Simulation summary

Q³ α-cristobalite SiO$_2$(101) surface (4.9 SiOH nm⁻²), band of the antisymmetric C-H stretch of CH3 bonded to N (the higher in wavenumber of 2 such; 5 modes per cell) at the reacting site after the step O-SiMe3* + Sn(NMe2)4 → O-Sn(NMe2)3* + SiMe3(NMe2) (earlier: SiMe3(NMe2) binds at O-H and loses NMe2 as HNMe2), cell area 1.6 nm²; rev-vdW-DF2 (remark: such values missed their lab check in r2SCAN+rVV10; the product may have lower forms); mean harmonic wavenumber weighted by IR intensity: 3022 cm^-1